DFT results

We ran r2SCAN+rVV10 on BaCuSb in P63/mmc and found that its average frequency weighted by the Ba partial VDOS is 84 cm⁻¹, its average frequency weighted by the Cu partial VDOS is 120 cm⁻¹ and its average frequency weighted by the Sb partial VDOS is 112 cm⁻¹.
When TlCdCl3 in Pnma is calculated with r2SCAN+rVV10, the average frequency weighted by the Tl partial VDOS is 42 cm⁻¹, the average frequency weighted by the Cd partial VDOS is 99 cm⁻¹ and the average frequency weighted by the Cl partial VDOS is 154 cm⁻¹.
We ran r2SCAN on ordered Sr0.75Ca0.25O in #221 and found that its average frequency weighted by the Sr partial VDOS is 154 cm⁻¹, its average frequency weighted by the Ca partial VDOS is 180 cm⁻¹ and its average frequency weighted by the O partial VDOS is 302 cm⁻¹.
We ran r2SCAN+rVV10 on CuS2F in #20 and found that its average frequency weighted by the Cu partial VDOS is 159 cm⁻¹, its average frequency weighted by the S partial VDOS is 273 cm⁻¹ and its average frequency weighted by the F partial VDOS is 250 cm⁻¹.
We ran r2SCAN+rVV10 on IrTe6Br3 in R-3c and found that its average frequency weighted by the Ir partial VDOS is 142 cm⁻¹, its average frequency weighted by the Te partial VDOS is 121 cm⁻¹ and its average frequency weighted by the Br partial VDOS is 82 cm⁻¹.
We ran r2SCAN+rVV10 on NaBrO2·3H2O in P-1 and found that its average frequency weighted by the Na partial VDOS is 200 cm⁻¹, its average frequency weighted by the H partial VDOS is 1697 cm⁻¹, its average frequency weighted by the Br partial VDOS is 147 cm⁻¹ and its average frequency weighted by the O partial VDOS is 363 cm⁻¹.
When CrReO4 in #12 is calculated with r2SCAN+U, the centroid of the phonon DOS is 419 cm⁻¹, the ΘD from the first moment of the phonon DOS is 804 K, the widest gap in the phonon density of states is 43 cm⁻¹, the vibrational energy at 0 K is 77.9 meV per atom and the cV(298 K) is 0.351 kJ/(kg K).
When Rb2PbTh2Te6 in #12 is calculated with r2SCAN+rVV10, the average frequency weighted by the Rb partial VDOS is 70 cm⁻¹, the average frequency weighted by the Pb partial VDOS is 55 cm⁻¹, the average frequency weighted by the Th partial VDOS is 89 cm⁻¹ and the average frequency weighted by the Te partial VDOS is 91 cm⁻¹.